First-principles data

formula; case; method; remark; Bader charge of the reacting H atom at the transition state [e]; Bader charge of the reacting Al atom at the transition state [e]
a-SiO2 slab with a surface OH concentration of 4.1 per nm²; "reaction O-H* + O-Al(OH)2* → (O)2Al(OH)* + H2O (condensation; following O-H* + AlMe3 → O-AlMe2* + CH4 and then O-AlMe2* + H2O → O-AlMe(OH)* + CH4 and then O-AlMe(OH)* + H2O → O-Al(OH)2* + CH4; the grafted Al is bonded to one O and one OH of the surface), A_cell = 1.45 nm²"; r2SCAN+rVV10; "one patch of a glass that a learned potential made; charges from the smooth valence density"; 0.64; 2.49